{"formula": "OH-covered a-SiO2 with 4.1 OH nm⁻²", "case": "reaction O-SiH2I* + H2O → O-SiH2(OH)* + HI (co-reactant's ligand exchange; following O-H* + SiH2I2 → O-SiH2I* + HI; the grafted Si is bonded to one O of the surface), A = 1.45 nm² per surface cell", "xc": "transition-state theory on HSE06-D3(BJ)//r2SCAN+rVV10", "remark": "r2SCAN+rVV10 missed its lab check on barriers; one patch of a glass that a learned potential made", "base-10 logarithm of the rate constant (s⁻¹) at 300 °C, with the adsorbed state as the initial state": 5.3, "base-10 logarithm of the rate constant (s⁻¹) at 400 °C, with the adsorbed state as the initial state": 6.1}